First-principles data

1. N on O's site in amorphous In-Ga-Zn oxide (In:Ga:Zn = 2:2:1), at an O site originally bonded to Ga at 1.83 Å, Ga at 1.99 Å, In at 2.14 Å, Fermi level at the conduction band minimum, against ½N2 and ½O2: r²SCAN (remark: a learned potential made the glass; not checked against measurements, and a related check on crystals missed; one site in one model) energy required to form the defect in charge state +1 5.60 eV, energy required to form the defect in charge state -1 4.18 eV
2. Al(C$_{2}$H$_{5}$)$_{3}$F adsorbed on the Al/Ir-terminated IrAl(110) surface: r2SCAN+rVV10//rev-vdW-DF2 (remark: the same calculation in rev-vdW-DF2 missed its lab check; a bond is so stretched that an adsorbate may be little more than its pieces) formation energy referenced to solid Al and gas-phase CH$_{4}$, HF and H$_{2}$ 1.01 eV
3. Cl_O in amorphous In-Ga-Zn-O (In:Ga:Zn = 1:1:2), mean over sites, E$_{F}$ = E$_{CBM}$, vs. ½Cl$_{2}$ and ½O$_{2}$: HSE06 (remark: a learned potential made the glass; not checked against measurements) energy required to form the defect in charge state +1 1.67 eV
4. ring-closed C(C(CH$_{2}$)$_{2}$)CH(O)CHC(C)CHCH adsorbed on ruthenium (0001): RPBE//rev-vdW-DF2 (remark: the same calculation in rev-vdW-DF2 missed its lab check) reaction energy to form it from the gases CH$_{4}$, H$_{2}$O and H$_{2}$ 12.87 eV